Ga2Ca2O5 in Ima2, -2.4% uniaxial strain along [010] by WC -> computed band gap 2.41 eV